Relaxed structures from a DFT study of these cases:
- C on O's site with added H near the interface of amorphous Al2O3 on amorphous InGaZnO4
- C on O's site near the interface of amorphous Al2O3 on amorphous InGaZnO4

They can include metastable forms and reference structures, such as a clean host or a free molecule. Learned potentials proposed many of the starting structures, and made any amorphous part.

A periodic cell (Al52CGa20HIn20O157Zn20, charge +1), relaxed in r2SCAN:
271
Lattice="11 0 0 0 11 0 0 0 25.6374" pbc="T T T"
O 0.293 9.893 0.237
Ga 8.292 3.7 0.265
O 7.542 9.474 0.256
In 2.51 3.883 0.489
Zn 3.525 0.537 0.679
O 5.702 7.149 0.693
Zn 6.894 0.237 0.761
Ga 5.754 5.249 1.019
O 8.944 5.312 0.991
In 9.407 9.098 1.026
In 10.941 6.114 1.083
In 3.559 7.479 1.112
O 1.395 7.693 1.139
O 5.859 3.156 1.201
O 3.878 5.264 1.432
O 8.986 2.63 1.611
Zn 10.9 2.856 1.624
O 3.39 9.794 1.59
O 0.338 0.939 1.7
O 3.067 2.181 1.668
Zn 1.499 9.633 1.834
O 0.907 4.428 2.102
O 9.695 7.527 2.431
O 5.907 0.318 2.512
O 8.772 10.447 2.625
Ga 5.852 2.163 2.699
O 6.355 5.397 2.847
Zn 8.484 5.835 2.841
Ga 10.359 0.242 3.084
O 4.247 7.619 3.11
Zn 4.352 4.748 3.328
Ga 2.809 2.003 3.461
Zn 8.832 2.881 3.513
O 0.48 9.728 3.517
In 4.341 9.851 3.469
O 1.045 6.67 3.764
O 4.558 2.796 3.933
O 9.722 4.608 3.889
Ga 10.769 7.972 3.879
Ga 0.84 4.793 3.973
O 2.953 0.335 4.149
O 7.105 2.221 4.08
In 6.102 7.146 4.098
O 9.938 1.456 4.348
O 1.499 2.937 4.334
In 7.479 10.936 4.415
Zn 2.857 7.084 4.489
O 2.98 5.142 4.587
O 6.051 9.257 4.573
O 8.054 6.779 4.801
Zn 1.676 10.152 5.102
O 3.117 8.866 5.194
Ga 5.636 2.344 5.577
Zn 0.057 2.296 5.655
O 10.589 8.073 5.666
In 8.965 4.963 5.825
O 0.451 4.75 5.925
O 5.059 6.762 5.872
O 8.816 10.176 5.862
O 6.33 0.713 6.05
In 2.541 3.895 6.202
O 6.152 3.952 6.407
In 8.601 8.17 6.424
O 4.025 2.335 6.594
Zn 0.28 6.533 6.643
In 4.71 8.688 6.571
O 1.042 10.504 6.895
C 7.426 4.076 7.038
O 1.435 2.326 7.055
O 9.837 2.112 7.226
Zn 2.737 0.811 7.322
Zn 5.246 5.541 7.294
In 9.938 0.011 7.442
O 9.4 6.387 7.43
O 6.805 8.758 7.487
O 1.696 7.337 7.604
H 7.364 4.933 7.724
O 4.14 10.431 7.692
O 3.581 4.665 7.919
Ga 1.072 8.989 8.024
In 6.29 10.908 8.011
In 8.065 2.529 8.429
Ga 4.273 2.834 8.443
O 10.263 9.021 8.537
O 4.317 7.913 8.617
O 8.263 0.258 8.735
O 5.899 1.894 8.719
In 0.306 2.853 8.75
Zn 2.887 6.441 8.772
O 5.946 5.811 9.147
O 2.992 1.684 9.2
Zn 9.467 5.728 9.262
In 6.412 7.882 9.372
O 10.887 0.892 9.496
O 9.528 3.84 9.505
Ga 3.853 9.522 9.476
O 2.018 9.633 9.469
O 1.561 4.032 9.909
O 5.661 9.923 9.934
Zn 1.68 0.389 10.085
O 8.248 7.227 10.191
Ga 9.925 8.15 10.165
O 4.561 3.452 10.312
O 10.916 6.623 10.367
Ga 4.824 5.246 10.502
In 9.252 0.345 10.709
Zn 5.931 1.946 10.671
O 7.899 1.983 10.679
O 3.274 6.388 10.673
Ga 2.762 2.973 10.925
O 9.737 9.463 11.434
O 2.058 1.425 11.618
In 9.174 3.282 11.617
In 1.214 5.395 11.584
O 3.54 9.312 11.653
Zn 7.531 6.534 12.022
Ga 4.293 7.477 12.001
O 5.453 5.906 12.091
Zn 5.345 10.254 12.066
O 5.296 1.152 12.245
O 5.986 8.369 12.19
O 10.979 3.733 12.288
O 2.855 4.189 12.341
O 8.072 4.763 12.461
O 10.041 1.081 12.596
Ga 0.875 1.291 12.965
Ga 9.85 8.951 13.23
Ga 2.375 9.16 13.204
O 8.376 7.784 13.376
O 0.606 8.301 13.367
Zn 4.264 4.746 13.46
O 3.227 7.403 13.461
Ga 5.974 1.951 13.728
O 0.704 5.637 13.657
O 7.816 2.239 13.826
O 1.554 10.768 13.781
Ga 6.748 8.493 13.931
O 5.844 3.775 13.953
Al 0.07 4.052 14.097
Al 7.7 4.11 14.071
O 6.411 10.271 14.116
O 0.857 2.462 14.329
Al 0.704 7.046 14.635
O 9.569 9.997 14.701
In 9.292 1.095 14.808
O 9.422 3.942 14.844
O 3.169 9.298 15.028
O 7.402 5.607 15.069
O 4.109 5.722 15.279
Al 3.653 7.564 15.304
O 5.711 7.641 15.293
O 5.329 1.451 15.417
Al 1.963 10.479 15.529
O 10.256 7.293 15.604
Al 6.224 10.951 15.726
O 3.063 3.421 15.769
O 2.001 6.837 15.761
Al 5.781 5.758 15.865
O 0.681 4.292 16.026
Al 8.693 6.507 15.955
Al 1.388 2.533 16.06
Al 2.449 5.083 16.055
Al 9.867 9.011 16.217
O 7.853 0.353 16.281
O 2.234 1.009 16.273
O 8.185 8.23 16.343
O 0.569 9.667 16.324
Al 4.588 2.788 16.395
O 10.5 1.921 16.472
Al 9.781 3.623 16.663
O 5.713 4.141 16.758
O 5.566 9.764 16.831
Al 6.533 8.221 16.977
O 8.052 2.883 17.247
O 8.924 5.215 17.188
O 3.947 7.699 17.29
O 6.588 6.397 17.431
Al 7.25 4.413 17.61
O 2.788 10.222 17.732
Al 7.891 1.228 17.805
O 2.521 5.23 17.83
O 4.28 1.983 17.923
Al 4.217 9.331 17.866
O 1.535 2.601 18.028
Al 1.063 9.627 18.027
Al 2.644 1.081 18.122
Al 2.722 6.9 18.319
O 10.143 9.128 18.385
O 10.325 3.554 18.479
Al 10.882 1.82 18.627
Al 1.161 4.327 18.63
O 1.37 7.996 18.565
O 6.476 0.584 18.659
O 6.767 8.523 18.744
O 0.859 0.219 18.802
O 9.318 0.863 18.77
O 0.131 5.781 18.874
Al 9.459 5.085 19.195
Al 7.209 6.804 19.181
Al 10.699 7.47 19.245
O 7.467 4.781 19.337
O 8.953 6.875 19.343
Al 5.104 1.557 19.468
Al 9.481 10.314 19.599
O 4.568 9.367 19.651
Al 6.388 10.004 19.797
O 3.33 0.933 19.892
O 3.457 6.756 19.931
O 1.891 4.247 20.326
O 0.453 1.924 20.425
O 5.953 6.415 20.39
O 5.973 2.834 20.46
O 8.009 10.197 20.502
Al 0.986 0.204 20.687
Al 4.843 7.789 20.747
Al 6.154 4.645 20.794
O 2.099 9.774 20.848
O 5.564 0.383 20.885
O 9.767 4.725 20.919
Al 3.771 10.519 20.94
Al 2.952 5.487 21.048
O 0.111 7.507 20.978
O 10.47 10.328 21.024
Al 1.306 3.003 21.458
O 6.199 8.81 21.48
O 4.373 4.594 21.662
Al 6.577 1.681 21.815
Al 0.045 5.8 21.785
Al 1.679 8.177 21.755
O 3.614 8.205 22.027
O 1.809 6.278 22.137
Al 7.606 9.63 22.128
O 8.254 2.33 22.225
O 7.199 4.847 22.301
Al 8.886 4.173 22.367
O 0.992 0.472 22.509
O 2.686 2.464 22.511
O 0.41 3.961 22.606
Al 10.621 10.222 22.831
O 3.875 10.931 22.767
Al 4.133 3.383 22.94
O 7.003 0.109 23.023
O 9.07 9.068 22.973
O 5.59 2.39 23.145
O 9.786 5.934 23.077
Al 2.463 0.849 23.294
O 0.794 8.863 23.265
Al 6.594 5.745 23.704
O 5.035 6.417 23.674
Al 9.278 7.453 23.749
Al 4.147 7.883 23.651
Al 8.665 1.663 23.837
Al 5.358 10.809 23.754
O 9.992 0.502 24.166
O 9.305 3.511 24.181
O 7.585 7.152 24.215
Al 0.089 3.918 24.299
O 5.355 9.104 24.269
O 4.048 3.464 24.72
O 2.837 8.007 24.791
O 2.138 0.533 24.958
Al 5.701 2.599 25.041
Al 1.053 8.383 25.001
O 6.675 4.565 25.081
O 7.489 1.923 25.163
O 1.016 5.138 25.154
O 10.282 7.661 25.199
Al 6.547 8.198 25.218
O 5.196 0.772 25.264
O 0.572 2.57 25.335
Al 0.424 0.728 25.479

A periodic cell (Al52CGa20HIn20O157Zn20, charge +3), relaxed in r2SCAN:
271
Lattice="11 0 0 0 11 0 0 0 25.6374" pbc="T T T"
Ga 8.295 3.659 0.216
O 7.546 9.455 0.249
O 0.286 9.897 0.265
In 2.517 3.858 0.449
Zn 6.859 0.207 0.669
Zn 3.554 0.478 0.651
O 5.693 7.146 0.684
O 8.991 5.286 0.879
Ga 5.75 5.264 0.992
In 9.393 9.072 1.044
In 10.956 6.11 1.067
In 3.569 7.49 1.108
O 1.387 7.688 1.141
O 5.875 3.205 1.195
O 3.878 5.255 1.431
O 3.1 2.163 1.619
Zn 10.864 2.861 1.61
O 3.379 9.758 1.619
O 0.391 0.963 1.725
O 8.953 2.67 1.66
Zn 1.488 9.618 1.847
O 0.871 4.423 2.132
O 5.807 0.309 2.356
O 9.578 7.486 2.507
Ga 5.861 2.114 2.618
O 8.836 10.472 2.604
Zn 8.416 5.696 2.668
O 6.389 5.481 2.897
Ga 10.399 0.28 3.093
O 4.257 7.588 3.14
Zn 4.394 4.725 3.283
Ga 2.828 1.944 3.388
O 0.46 9.712 3.549
In 4.425 9.826 3.459
Zn 8.782 2.886 3.575
O 1.041 6.701 3.683
O 4.577 2.765 3.891
Ga 1.054 4.843 3.94
Ga 10.73 7.959 3.881
O 7.092 2.034 4.034
O 9.455 4.682 3.99
O 3.025 0.314 4.158
O 6.253 9.19 4.223
O 1.6 2.936 4.325
In 6.051 7.142 4.287
In 7.559 10.818 4.334
O 9.992 1.49 4.385
Zn 2.809 7.13 4.354
O 3.008 5.166 4.541
Zn 1.697 10.182 5.068
O 3.053 8.826 5.229
Ga 5.569 2.094 5.441
Zn 0.084 2.509 5.599
O 7.679 6.831 5.669
O 10.591 7.892 5.682
O 8.923 10.181 5.845
O 6.229 0.469 5.917
O 0.547 4.798 5.857
In 9.021 5.136 5.965
O 6.463 3.722 6.085
In 2.626 3.841 6.133
O 4.935 6.759 6.146
O 4.08 2.306 6.576
Zn 0.448 6.522 6.746
C 7.445 3.831 6.845
In 8.883 8.311 6.813
O 1.03 10.548 6.874
O 1.422 2.399 7.088
O 9.767 2.425 7.131
In 3.901 8.318 7.053
In 9.991 0.312 7.229
H 4.334 5.291 7.273
Zn 6.458 6.707 7.311
Zn 2.739 0.851 7.357
O 9.608 6.296 7.674
O 1.889 7.484 7.718
O 3.738 4.701 7.786
O 4.035 10.351 7.762
O 7.073 8.651 7.888
In 6.258 10.743 7.864
Ga 1.063 9.14 8.123
Ga 4.419 2.85 8.413
O 8.315 0.257 8.536
In 7.991 2.481 8.547
O 5.927 1.784 8.616
O 10.283 8.939 8.568
In 0.208 3.077 8.715
O 6.505 5.831 9.048
O 4.629 8.088 9.068
O 3.061 1.815 9.182
Zn 8.586 5.57 9.229
O 10.89 1.016 9.292
Zn 2.11 6.264 9.291
O 2.02 9.778 9.545
O 9.38 3.838 9.614
Ga 3.894 9.688 9.71
O 1.591 4.255 9.805
In 6.609 8.287 9.929
Zn 1.665 0.587 10.008
O 5.705 10.358 10.02
O 4.665 3.582 10.177
Ga 5.111 5.359 10.239
Ga 10.134 7.973 10.197
O 0.503 6.805 10.43
O 8.433 7.192 10.38
In 9.345 0.216 10.511
Zn 5.927 1.395 10.557
O 3.532 6.338 10.557
O 7.876 1.759 10.651
Ga 2.885 3.125 10.83
O 9.863 9.4 11.362
O 2.032 1.626 11.527
In 9.12 3.004 11.746
O 3.56 9.357 11.674
In 1.081 5.295 11.781
O 5.653 5.952 11.934
Ga 4.34 7.441 11.887
O 6.01 8.474 12.065
Zn 7.682 6.42 12.165
O 5.144 1.248 12.267
O 2.849 4.251 12.328
O 10.072 1.022 12.397
O 10.96 3.611 12.35
Zn 5.16 10.336 12.432
O 8.216 4.666 12.498
Ga 0.879 1.323 12.88
Ga 9.884 9.033 13.197
Ga 2.329 9.09 13.174
Zn 4.338 4.834 13.339
O 8.4 7.854 13.33
O 3.285 7.361 13.358
O 0.586 8.269 13.417
Ga 5.952 2.036 13.678
O 7.822 2.196 13.713
O 0.416 5.624 13.725
O 1.571 10.77 13.667
O 5.888 3.853 13.937
Ga 6.785 8.493 13.914
Al 7.733 4.095 14.096
O 6.321 10.252 14.099
Al 10.994 3.97 14.189
O 0.685 2.308 14.385
Al 0.595 7.027 14.709
O 9.569 10.052 14.676
In 9.32 1.15 14.856
O 9.363 3.748 14.928
O 7.463 5.64 15.023
O 3.131 9.261 14.954
O 4.13 5.702 15.226
Al 3.656 7.534 15.246
O 5.704 7.634 15.216
O 5.341 1.491 15.365
Al 1.941 10.483 15.441
O 3.051 3.389 15.726
O 2.007 6.785 15.665
O 10.206 7.308 15.728
Al 6.198 10.98 15.715
Al 5.812 5.736 15.797
O 0.682 4.246 15.98
Al 2.462 5.051 16.021
Al 1.379 2.494 16.081
Al 8.62 6.55 16.086
O 2.246 0.98 16.239
Al 9.841 9.056 16.237
O 7.834 0.371 16.255
O 8.126 8.318 16.283
O 0.567 9.681 16.273
Al 4.578 2.789 16.378
O 10.498 1.882 16.58
Al 9.734 3.559 16.746
O 5.723 4.144 16.726
O 5.526 9.771 16.785
Al 6.491 8.243 16.946
O 8.908 5.166 17.198
O 3.951 7.686 17.248
O 8.026 2.847 17.304
O 6.657 6.413 17.349
Al 7.231 4.38 17.634
O 2.792 10.21 17.722
Al 7.874 1.184 17.825
O 2.514 5.22 17.791
O 4.288 1.97 17.894
Al 4.211 9.316 17.862
O 1.55 2.588 18.013
Al 1.071 9.627 17.98
Al 2.651 1.059 18.108
Al 2.725 6.886 18.298
O 10.132 9.132 18.327
O 10.33 3.539 18.511
O 1.367 7.986 18.503
O 6.451 0.541 18.644
Al 10.877 1.791 18.617
Al 1.17 4.311 18.632
O 6.728 8.514 18.713
O 0.858 0.2 18.787
O 9.302 0.837 18.783
O 0.135 5.768 18.849
Al 9.463 5.087 19.192
Al 7.204 6.81 19.165
Al 10.713 7.46 19.205
O 7.447 4.803 19.335
O 8.954 6.884 19.279
Al 5.097 1.546 19.452
O 4.558 9.358 19.647
Al 9.48 10.284 19.59
Al 6.375 9.987 19.8
O 3.341 0.924 19.868
O 3.443 6.752 19.913
O 1.897 4.236 20.316
O 0.46 1.906 20.412
O 5.968 2.838 20.425
O 5.942 6.424 20.367
O 8.006 10.148 20.481
Al 0.975 0.186 20.677
Al 4.829 7.786 20.744
Al 6.139 4.652 20.784
O 2.094 9.765 20.835
O 5.572 0.384 20.883
O 9.752 4.748 20.917
O 0.113 7.501 20.944
Al 3.76 10.513 20.926
Al 2.943 5.487 21.04
O 10.466 10.306 21.014
Al 1.304 2.99 21.448
O 6.184 8.813 21.482
O 4.371 4.6 21.648
Al 1.671 8.171 21.744
Al 6.576 1.695 21.78
Al 0.039 5.804 21.782
O 3.6 8.191 22.021
O 1.799 6.274 22.13
Al 7.611 9.614 22.119
O 8.253 2.321 22.192
O 7.197 4.846 22.283
Al 8.878 4.152 22.351
O 0.985 0.458 22.501
O 2.684 2.454 22.503
O 0.405 3.95 22.591
O 3.867 10.922 22.745
Al 10.616 10.21 22.824
Al 4.13 3.38 22.914
O 7.034 0.113 23.02
O 9.07 9.055 22.97
O 5.598 2.401 23.116
O 9.809 5.931 23.097
Al 2.457 0.837 23.284
O 0.784 8.849 23.264
Al 4.141 7.889 23.645
Al 6.594 5.746 23.683
O 5.038 6.428 23.676
Al 5.361 10.81 23.708
Al 8.639 1.612 23.796
Al 9.281 7.447 23.758
O 9.988 0.486 24.163
O 9.299 3.483 24.152
O 7.587 7.144 24.21
Al 0.075 3.915 24.283
O 5.353 9.114 24.262
O 4.059 3.478 24.696
O 2.836 8.019 24.798
O 2.138 0.526 24.954
Al 5.703 2.619 25.006
Al 1.051 8.395 25.001
O 6.676 4.563 25.059
O 5.186 0.79 25.206
O 7.489 1.921 25.151
O 1.028 5.113 25.159
O 10.277 7.667 25.221
Al 6.542 8.191 25.2
O 0.552 2.568 25.342
Al 0.426 0.724 25.478

A periodic cell (Al52CGa20HIn20O157Zn20, charge +2, net moment 1 μB), relaxed in r2SCAN:
271
Lattice="11 0 0 0 11 0 0 0 25.6374" pbc="T T T"
Ga 8.323 3.728 0.27
O 7.544 9.463 0.281
O 0.31 9.893 0.266
In 2.541 3.919 0.453
Zn 6.864 0.233 0.679
Zn 3.559 0.52 0.678
O 5.706 7.136 0.717
Ga 5.768 5.231 1.04
In 9.414 9.088 1.038
O 8.926 5.348 1.054
In 10.934 6.118 1.107
In 3.563 7.441 1.121
O 5.855 3.172 1.188
O 1.404 7.677 1.16
O 3.886 5.251 1.461
O 3.023 2.188 1.612
O 9.104 2.655 1.556
Zn 0 2.884 1.597
O 0.456 0.962 1.733
O 3.381 9.819 1.662
Zn 1.502 9.588 1.845
O 0.943 4.474 2.156
O 5.831 0.326 2.392
O 9.742 7.551 2.495
O 8.926 10.444 2.618
Ga 5.954 2.163 2.671
O 6.339 5.359 2.886
Zn 8.522 5.845 2.912
Ga 10.475 0.267 3.11
O 4.227 7.581 3.126
Ga 2.758 2.09 3.376
Zn 4.378 4.758 3.388
In 4.485 9.795 3.431
Zn 8.965 2.858 3.474
O 0.61 9.769 3.609
O 7.315 2.013 3.869
O 4.575 2.763 3.862
O 1.061 6.719 3.879
Ga 10.795 8.031 3.949
O 9.771 4.595 3.964
Ga 0.841 4.838 4.032
In 6.09 7.108 4.114
O 6.315 9.169 4.21
O 3.283 0.537 4.34
In 7.534 10.909 4.26
O 10.075 1.45 4.408
O 1.544 2.981 4.409
Zn 2.875 7.118 4.509
O 3.02 5.167 4.664
O 8.031 6.704 4.849
Zn 1.851 10.249 5.111
O 3.238 8.932 5.199
Ga 4.753 1.56 5.323
Zn 0.097 2.367 5.722
O 10.491 8.118 5.73
O 6.059 0.455 5.817
In 8.937 4.976 5.886
O 8.685 10.222 5.899
H 7.498 2.564 5.986
O 0.461 4.861 6.022
O 5.082 6.819 5.955
C 7.343 3.561 6.42
In 2.524 4.037 6.353
O 6.11 3.968 6.366
In 8.469 8.198 6.413
O 3.81 2.257 6.668
Zn 0.214 6.633 6.751
O 1.026 10.637 6.844
In 4.47 8.542 6.877
O 9.725 2.229 7.229
O 1.336 2.502 7.22
Zn 5.396 5.546 7.325
In 9.885 0.093 7.366
Zn 2.558 0.882 7.513
O 9.208 6.39 7.463
O 1.767 7.505 7.568
O 6.717 8.753 7.593
O 4.066 10.441 7.752
In 6.251 10.891 7.877
O 3.791 4.61 7.964
Ga 1.044 9.142 7.989
In 8.011 2.5 8.499
Ga 4.319 2.855 8.452
O 10.266 9.053 8.52
O 5.948 1.918 8.611
O 8.219 0.241 8.655
In 0.116 3.041 8.824
O 4.349 8.015 8.978
Zn 8.38 5.637 9.089
O 6.255 5.848 9.124
O 3.105 1.667 9.3
Zn 2.313 6.899 9.284
O 10.805 0.99 9.447
O 9.253 3.945 9.533
O 1.983 9.74 9.469
In 6.44 8.122 9.627
Ga 3.848 9.721 9.638
O 1.539 4.028 9.944
O 5.67 10.233 9.992
Zn 1.561 0.483 10.098
Ga 10.082 8.035 10.107
O 8.336 7.258 10.244
O 4.647 3.458 10.329
O 0.48 6.874 10.32
Ga 4.922 5.268 10.367
In 9.233 0.238 10.644
Zn 5.87 1.726 10.601
O 7.851 1.852 10.677
O 3.362 6.313 10.709
Ga 2.815 2.978 10.925
O 9.817 9.396 11.37
O 2.023 1.458 11.623
In 1.171 5.319 11.649
In 9.078 3.117 11.732
O 3.538 9.341 11.656
O 5.532 5.915 12.004
Ga 4.321 7.458 11.958
O 6.012 8.405 12.05
Zn 7.58 6.489 12.069
Zn 5.288 10.306 12.211
O 5.188 1.216 12.272
O 10.898 3.701 12.298
O 2.836 4.156 12.378
O 10.015 1.04 12.542
O 8.101 4.734 12.479
Ga 0.848 1.272 12.963
Ga 9.871 8.975 13.192
Ga 2.356 9.135 13.208
O 8.377 7.816 13.332
Zn 4.281 4.784 13.406
O 3.274 7.404 13.428
O 0.602 8.282 13.391
Ga 5.94 2.022 13.705
O 7.804 2.241 13.746
O 0.612 5.623 13.669
O 1.538 10.753 13.769
Ga 6.752 8.481 13.89
O 5.854 3.835 13.981
Al 0.024 4.024 14.122
Al 7.702 4.128 14.094
O 6.339 10.249 14.069
O 0.792 2.422 14.34
Al 0.657 7.027 14.658
O 9.559 10.009 14.668
In 9.284 1.115 14.811
O 9.386 3.865 14.872
O 3.154 9.286 15.01
O 7.426 5.638 15.057
O 5.711 7.644 15.245
O 4.114 5.719 15.263
Al 3.656 7.555 15.287
O 5.323 1.472 15.386
Al 1.955 10.474 15.524
O 10.227 7.291 15.639
O 2.001 6.821 15.721
Al 6.191 10.957 15.69
O 3.051 3.414 15.756
Al 5.79 5.748 15.841
O 0.666 4.279 16.008
Al 2.447 5.074 16.042
Al 8.658 6.53 16.028
Al 1.377 2.524 16.063
O 7.823 0.362 16.239
Al 9.855 9.027 16.198
O 2.233 1.006 16.26
O 8.165 8.274 16.327
O 0.552 9.674 16.314
Al 4.577 2.793 16.392
O 10.49 1.903 16.497
Al 9.762 3.597 16.691
O 5.713 4.145 16.754
O 5.543 9.77 16.799
Al 6.515 8.238 16.961
O 8.912 5.192 17.196
O 8.038 2.862 17.258
O 3.952 7.695 17.272
O 6.613 6.413 17.396
Al 7.241 4.39 17.625
O 2.778 10.214 17.712
Al 7.88 1.201 17.795
O 2.512 5.229 17.814
O 4.282 1.978 17.912
Al 4.21 9.329 17.86
O 1.531 2.599 18.02
Al 1.05 9.623 18.02
Al 2.641 1.076 18.116
Al 2.726 6.896 18.312
O 10.147 9.126 18.388
O 10.318 3.544 18.49
O 1.37 7.988 18.542
O 6.466 0.564 18.646
Al 10.876 1.808 18.626
Al 1.16 4.322 18.633
O 6.749 8.527 18.729
O 0.86 0.214 18.8
O 9.309 0.844 18.76
O 0.127 5.774 18.87
Al 9.456 5.084 19.198
Al 7.204 6.812 19.172
Al 10.703 7.466 19.236
O 7.458 4.788 19.337
O 8.949 6.878 19.32
Al 5.106 1.556 19.462
O 4.56 9.366 19.646
Al 9.48 10.304 19.604
Al 6.382 10.001 19.799
O 3.332 0.931 19.879
O 3.452 6.757 19.925
O 1.896 4.242 20.322
O 0.455 1.921 20.423
O 5.949 6.421 20.379
O 5.982 2.834 20.451
O 8.006 10.18 20.498
Al 0.983 0.2 20.688
Al 4.836 7.789 20.748
Al 6.152 4.65 20.793
O 2.097 9.77 20.845
O 5.567 0.386 20.878
O 9.762 4.735 20.922
Al 3.767 10.521 20.929
Al 2.949 5.489 21.045
O 0.112 7.508 20.971
O 10.467 10.331 21.031
Al 1.311 2.999 21.456
O 6.19 8.812 21.481
O 4.376 4.602 21.651
Al 6.59 1.682 21.812
Al 0.043 5.806 21.785
Al 1.677 8.176 21.756
O 3.61 8.193 22.034
O 1.806 6.276 22.137
Al 7.606 9.624 22.128
O 8.267 2.334 22.24
O 7.2 4.855 22.301
Al 8.885 4.179 22.37
O 0.996 0.472 22.51
O 2.694 2.463 22.51
O 0.416 3.963 22.601
O 3.874 10.922 22.749
Al 10.624 10.226 22.838
Al 4.143 3.387 22.924
O 7 0.104 23.015
O 9.072 9.072 22.981
O 5.606 2.408 23.132
O 9.792 5.941 23.085
Al 2.47 0.844 23.292
O 0.794 8.86 23.273
Al 6.6 5.749 23.71
O 5.038 6.417 23.695
Al 4.148 7.881 23.659
Al 5.354 10.798 23.729
Al 9.281 7.459 23.759
Al 8.69 1.676 23.855
O 10.011 0.505 24.186
O 9.321 3.522 24.194
O 7.59 7.155 24.226
Al 0.105 3.915 24.294
O 5.355 9.102 24.284
O 4.071 3.493 24.702
O 2.843 8.007 24.812
O 2.166 0.503 24.956
Al 5.719 2.615 25.021
Al 1.058 8.384 25.009
O 6.706 4.572 25.086
O 5.186 0.788 25.219
O 7.498 1.926 25.17
O 1.006 5.139 25.175
O 10.286 7.663 25.217
Al 6.546 8.19 25.236
O 0.618 2.565 25.315
Al 0.463 0.724 25.491
